Crystal  Case  Method  Remark  log₁₀ of the uptake selectivity ratio, TiSi₂(001) over SiO₂, at 150 °C  log₁₀ of the uptake selectivity ratio, TiSi₂(001) over SiO₂, at 250 °C  log₁₀ of the uptake selectivity ratio, TiSi₂(001) over SiO₂, at 350 °C
TiSi₂(001) (C54, bare) vs. SiO₂ (amorphous, 4.1 OH/nm²)  initial uptake of (cyclopentadienyl)trimethoxohafnium with no inhibitor, precursor supplied at 10 Pa  transition-state theory on r2SCAN+rVV10 (no better than guessing on published processes)  this method missed its lab check on sticking probabilities; first steps on ideal surfaces, not a film's selectivity; one patch of a glass that a learned potential made; the slab has a lower form; this approach missed its lab check on selectivity; uptake on TiSi2(001) may be too high  0.0  0.0  0.6